DFT results

Compound	Symmetry	Method	Remark	Average electron effective mass [m_e]
Pb2HfGeO8	Cmm2	LMBJ	-	0.32
GaAl4As5	I-4m2	r²SCAN	doubtful	0.33
MgAu2SiSe4	Pmn21	r²SCAN	doubtful	0.42
ordered CsCaAs0.5P0.5	P4mm	vdW-DF	-	0.23
Al3PAsSb	P3m1	GGA-PBEsol	-	0.33
ordered Na0.5Li1.5SrS2	Cm	r²SCAN	doubtful	0.67
ordered Ga2Te2.5S0.5	Cm	WC	-	0.32
BeCd3Se2Te2	Fmm2	GGA-PBEsol	-	0.10
Al4Si3GeP4	Cm	HSE	-	0.31
ordered AgCd0.5Zn1.5Al0.5Ga0.5S4	P1	r2SCAN+SOC	-	0.20
AuRb2I	Fm-3m	r²SCAN	-	0.50
CaS2O6	R3	rVV10	-	1.25
ordered Ge0.125Si0.875C	F-43m	DFT-LDA	-	0.31
AuYSrSeTe2	Cmcm	r²SCAN	doubtful	0.82
Ag2CaSiTe4	I-42m	TM	-	0.20
AuYCa2O6	Fm-3m	optPBE-vdW	doubtful	0.48
AgKSiF6	P312	GGA-PBEsol	-	0.68
cesium hexafluoroiodate(V)	R-3m	EV93	doubtful	3.28
MgSr2BN3	P4/mmm	DFT-LDA	-	0.21
ordered RbTa0.5Nb0.5O3	Amm2	GGA-PBEsol	-	0.48
thallium(I) hexafluoroantimonate	C2/m	GGA-PBEsol	doubtful	0.78
Mg3NBi	Pm-3m	r2SCAN+SOC	-	0.22
BiSbSTeSe	Cm	DFT-LDA	-	0.34
gallium orthovanadate	Cmcm	PBEsol+U	doubtful	2.62